r2SCAN on r2SCAN+rVV10 geometries gives a free-standing Hf0.5Zr0.5O2 slab (parent phase: polar orthorhombic Pca21, orientation: (101), cation layers: 8) (polar axis: c, ordering: alternate Hf/Zr planes, positive-face adsorbate: F⁻, negative-face adsorbate: H⁺, coverage: 1 of each per 37 Å² cell) (remark: not checked against measurements; sensitive to the arrangement of H) a vacuum level at the polarization's positive face minus that at its negative face of 0.85 eV.

HSE06 on r2SCAN+rVV10 geometries gives a free-standing (101) film of 8 cation layers cut from polar orthorhombic (Pca21) HfO2 (polar axis c, at +3% biaxial strain, with 1 × (OH⁻ added on the positive face and H⁺ added on the negative face) per 39 Å² cell) (remark: not checked against measurements; sensitive to the arrangement of H) a vacuum level at the polarization's positive face minus that at its negative face of 1.96 eV and a change in ionisation energy from the bare film (from the bulk band edge, mean of both faces) of 0.20 eV.

PBEsol on r2SCAN+rVV10 geometries gives a free-standing (011) film of 8 cation layers cut from polar orthorhombic (Pca21) ZrO2 (polar axis c, with 1 × (O replaced by NH) on each face per 38 Å² cell, faces named by its polarization as cut) (remark: not checked against measurements; the film left that phase as it relaxed, and what it became depends on the search; sensitive to the arrangement of H) a vacuum level at the polarization's positive face minus that at its negative face of 0.00 eV.

r2SCAN+rVV10 predicts that a freestanding (0001)-oriented film of wurtzite GaN (P63mc, 2 cation layers thick) ((2×2) surface cell of 35 Å², F⁻ added to the positive face and H⁺ to the negative face, 3 of each) (remark: not checked against measurements; sensitive to the arrangement of H) has a vacuum level at the polarization's positive face minus that at its negative face of 2.93 eV.

r2SCAN on r2SCAN+rVV10 geometries gives a freestanding (0001)-oriented film of wurtzite AlN (P63mc, 6 cation layers thick) (3 H⁺ on the negative surface balanced by as many NH2⁻ on the positive surface, adsorbed in a 33 Å² (2×2) cell) (remark: not checked against measurements; sensitive to the arrangement of H) a vacuum level at the polarization's positive face minus that at its negative face of 1.56 eV.